According to r2SCAN, for the best-conducting or the mean polarisation, rhombohedral CGa7Nb2 (R-3m, rhombohedral) has a lowest plasmon energy (best-conducting or mean polarization) of 15.61 eV.